Crystal, Space group, System, Theory, Remark, Result, experiment
CsAgBr2, P4/nmm, -, WC, -, hole effective mass (harmonic mean over directions) 0.941 m_e, -
AlPb2NbO6, Amm2, -, mBJ, -, hole effective mass (harmonic mean over directions) 0.599 m_e, -
beta-Mg2V2O7, -, biaxially strained by +3% in the (001) plane, r2SCAN, doubtful, hole effective mass (harmonic mean over directions) 2.442 m_e, -
C6H2F4O2, P21/c, biaxially strained by +1% in the (010) plane, rVV10, doubtful, hole effective mass (harmonic mean over directions) 7.631 m_e, -
Mg2CdZnTe4, Pm, -, r2SCAN, -, hole effective mass (harmonic mean over directions) 0.324 m_e, -
Cu2BiAlSe4, I-42m, -, PBEsol, doubtful: the gap is so narrow that the bands may be inverted, hole effective mass (harmonic mean over directions) 0.525 m_e, -
chalcopyrite CuAlS2, I-42d, +0.5% biaxial strain in the (001) plane, PBEsol, -, hole effective mass (harmonic mean over directions) 0.653 m_e; E(ε) − E(0) 0.234 meV/atom; average in-plane stress (σ_xx + σ_yy)/2 (tensile > 0) 0.481 GPa, "unstrained CuAlS2 (I-42d): hole mass 1.1 m_e (single crystal, heavy holes, topmost valence band V1, from exciton translation mass 1.0-1.3, exciton reflectivity analysis)"
Mg3Zn3S5Se, P1, -, r2SCAN, -, hole effective mass (harmonic mean over directions) 0.576 m_e, -
Sr4N2HBr, R-3m, -, PBEsol, doubtful, hole effective mass (harmonic mean over directions) 2.747 m_e, -
RbNaCuP, P21/m, -, r2SCAN, doubtful, hole effective mass (harmonic mean over directions) 0.909 m_e, -
Cd2HgSnTe4, P1, -, GLLB-SC, -, hole effective mass (harmonic mean over directions) 0.406 m_e, -
Rb3KIn4P4H4, R3m, -, PBEsol, doubtful: two programs disagree under PBEsol, hole effective mass (harmonic mean over directions) 0.501 m_e, -
CuCN, P6mm, "+2.4% (11-20) biaxial strain, out-of-plane dimension fixed", r2SCAN, -, hole effective mass (harmonic mean over directions) 2.301 m_e; average in-plane stress (σ_xx + σ_yy)/2 (tensile > 0) 6.847 GPa, -
HgN4H8Cl2, C2/m, -, LAK, -, hole effective mass (harmonic mean over directions) 1.966 m_e, -
MgW5Se8, F-43m, -, r2SCAN, doubtful: the gap is so narrow that the bands may be inverted, hole effective mass (harmonic mean over directions) 1.382 m_e, -
wurtzite BeO, -, uniaxial strain ∥ [1-100]: -2.4%, PBEsol, -, hole effective mass (harmonic mean over directions) 1.091 m_e; E(ε) − E(0) 5.106 meV/atom; longitudinal stress in uniaxial tension (+) or compression (−) -9.573 GPa, -
Al4GaNP4, Imm2, -, PBEsol+D3(BJ), -, hole effective mass (harmonic mean over directions) 0.441 m_e, -
C26H10F4S4, P21/c, P = 1 GPa, rev-vdW-DF2, doubtful, hole effective mass (harmonic mean over directions) 4.556 m_e, -
ThSnS3, P21/m, -, r2SCAN, -, hole effective mass (harmonic mean over directions) 0.695 m_e; Voigt–Reuss–Hill shear modulus 28.51 GPa; aggregate Young's modulus Y (VRH) 69.63 GPa; Poisson's ratio (Voigt–Reuss–Hill average) 0.221; longitudinal wave velocity of the polycrystalline aggregate 3.689 km s⁻¹, -
C4H6AuF6N2P, Pa-3, +2% uniaxial strain along [110], rVV10, "doubtful: the cells may differ in a second way, such as a distortion that only some of them made, so their differences needn't come from the stated change", hole effective mass (harmonic mean over directions) 6.959 m_e; E(ε) − E(0) -0.099 meV/atom, -
CdAl4Sb4Te, R3m, -, PBEsol, -, hole effective mass (harmonic mean over directions) 0.184 m_e, -
β-cristobalite SiO2, I-42d, shear strain of +6.75% between the [100] and [001] directions, r2SCAN, doubtful, hole effective mass (harmonic mean over directions) 2.208 m_e, -
Ca2UP2O10, C2/m, -, PBEsol, doubtful, hole effective mass (harmonic mean over directions) 3.390 m_e, -
C14H8S2, P21/c, -, PBEsol+D3(BJ), -, hole effective mass (harmonic mean over directions) 2.708 m_e, -